1. saturated AlN(10-10) with one Al–NH2 bond per topmost Al and one N–H bond per topmost N, band of the symmetric N-H stretch of NH2 bonded to Al (one mode per cell) at the reacting site after the step N-H* + Hf(NEtMe)4 → N-Hf(NEtMe)3* + HNEtMe, cell covering 0.9 square nanometres: r²SCAN+rVV10 (remark: noisy force constants; the product may have lower forms) axial component of the bond's Cartesian interatomic force constant 41.4 eV/Å²